First-principles data

- cubic Ba₂EuReO₆ (barium europium rhenium oxide) [Fm3̄m], (110) facet, 6.0 Å film: SevenNet-0 (machine-learned potential) (remark: not the ground state) surface energy σ 0.63 J m-2
- LaRuIrP2 [P4/nmm], (100) surface, 4.2 Å film: PET-OMAD-S (machine-learned potential) surface energy σ 1.36 J m-2
- tetragonal Mn₂AlSi (manganese aluminum silicide) [I4/mmm], (100) facet, 3.7 Å film: PBEsol+SOC (remark: doubtful: it includes the strain energy of another functional's geometry) surface energy σ 2.03 J m-2
- Ca4Rh2Zn3 [C2/m], (100) surface, 14.5 Å film: SG4 (remark: doubtful: it includes the strain energy of another functional's geometry) surface energy σ 0.61 J m-2
- Mg2CdZn2Se5 [R3m], (11-20) surface, 6.2 Å film: HSE06 surface energy σ 0.41 J m-2
- tetragonal Fe1 O1 Pd1 Te1(100) surface [P4/nmm], 7.7 Å film: LDA (remark: doubtful: it includes the strain energy of another functional's geometry) surface energy σ 0.97 J m-2
- tetragonal HfNbAu intermetallic [P4/nmm], (100) facet, 5.1 Å film: PBEsol surface energy σ 2.24 J m-2
- Mg3BN3 [P63/m], (0001) surface, 8.9 Å film: WC (remark: doubtful: it includes the strain energy of another functional's geometry) surface energy σ 0.74 J m-2
- monoclinic Fr₂Na₃I₅ (francium sodium iodide) [C2/m], (010) facet, 4.9 Å film: PBEsol surface energy σ 0.12 J m-2
- tetragonal Mo₅Ir₄Rh intermetallic [P4/mmm], (110) facet, 7.7 Å film: r²SCAN surface energy σ 3.29 J m-2
- rhombohedral IrCo₂Ag intermetallic [R3̄m], (112̄0) facet, 6.6 Å film: PBEsol surface energy σ 2.17 J m-2
- LiSbS [P21/m], (100) surface, 8.8 Å film: HSE06 (remark: doubtful: it includes the strain energy of another functional's geometry) surface energy σ 0.21 J m-2
- hexagonal HfTiN₂ (hafnium titanium nitride) [P6₃/mmc], (112̄0) facet, 7.7 Å film: r²SCAN surface energy σ 2.77 J m-2
- monoclinic Cd₄ZnTe₅ (cadmium zinc telluride) [Cm], (010) facet, 4.5 Å film: PBEsol surface energy σ 0.23 J m-2
- monoclinic La₂NiRuO₆ (lanthanum nickel ruthenium oxide) [P2₁/c], (010) facet, 8.5 Å film: MACE-MPA-0 (machine-learned potential) surface energy σ 1.12 J m-2
- tetragonal indium(III) phosphide(001) surface [P4₂/mnm], 10.4 Å film: PET-MAD-S 1.6 (machine-learned potential) surface energy σ 0.71 J m-2; vs experiment: InP (F-43m): surface energy 0.86 J/m² (single crystal, (110) face, indentation bend fracture)
- tetragonal IrCo intermetallic [I4₁/amd], (001) facet, 3.7 Å film: PBEsol+SOC surface energy σ 3.23 J m-2
- Hf3ZrFe4 [P4/mmm], (110) surface, 6.6 Å film: MACE-MPA-0 (machine-learned potential) surface energy σ 1.93 J m-2
- monoclinic Li₂Ta₃N₅ (lithium tantalum nitride) [C2/m], (001) facet, 9.6 Å film: HSE06 (remark: doubtful: it includes the strain energy of another functional's geometry) surface energy σ 2.00 J m-2
- tetragonal Ni₈P (nickel phosphide) [I4/mmm], (101) facet, 9.4 Å film: HSE06 (remark: doubtful: it includes the strain energy of another functional's geometry) surface energy σ 1.49 J m-2
- monoclinic Cs1 Se2 Te1 Tl1(001) surface [C2/m], 9.0 Å film: r²SCAN surface energy σ 0.10 J m-2
- cubic NiBiSe (nickel bismuth selenide) [P2₁3], (001) facet, 6.1 Å film: r²SCAN surface energy σ 0.48 J m-2
- tetragonal TaRuRhGa intermetallic [I4̄m2], (100) facet, 6.2 Å film: TM (remark: doubtful: it includes the strain energy of another functional's geometry) surface energy σ 2.89 J m-2
- monoclinic HfTiN (hafnium titanium nitride) [C2/m], (001) facet, 14.5 Å film: PBEsol surface energy σ 2.13 J m-2